Simulation summary

Ba3(AsO4)2 (R-3m) was studied in r²SCAN, where its lattice thermal conductivity along the a axis at room temperature from the Boltzmann transport equation with r2SCAN equals 1.34 W/m·K, its κph(300 K) parallel to b from the Peierls–Boltzmann equation at the r²SCAN level equals 1.34 W/m·K, its lattice thermal conductivity along the c axis at room temperature (BTE, r2SCAN) equals 1.64 W/m·K, its phonon mean free path at which the normalized cumulative κL reaches 0.5 (BTE with r2SCAN, T = 300 K) equals 7.2 nm, its mean κ_lat at room temperature with no phonon–isotope scattering (r2SCAN phonon BTE) equals 1.44 W/m·K and its four-phonon contribution to the total scattering rate of heat-carrying phonons at room temperature (BTE, r2SCAN) equals 25.6 %.
Er4Rh7Ge6 (Im-3m) was studied in r²SCAN, where its volume per atom equals 16.8 Å³ per atom.
Within a photodiode's simulation (drift-diffusion, with HSE06's gap and AMSET on r2SCAN's bands), Bi2MgO4 (C2/m) (remark: for evenly absorbed light, since the calculation absorbs none) is found to have a photodetector bandwidth of 0.71 GHz and a saturation photocurrent density of 338.9 A/cm².
The (31-2) surface plane of Sr2Ag3Al (Cm) was studied in r²SCAN, where its γ_surf equals 0.68 J/m².